lone Bi ad-atom on Nb(110) by r2SCAN+rVV10 => d_min(adatom–Nb) at the saddle point of the lowest-energy hopping path 2.84 Å, zTS − z_top(clean) for the lowest-barrier hop 2.29 Å, QTAIM (Bader) charge at the saddle point of the lowest-barrier hop -0.57 e, magnitude of the adatom's Hirshfeld magnetic moment (spin only) at the easiest hop's transition state 0.00 μB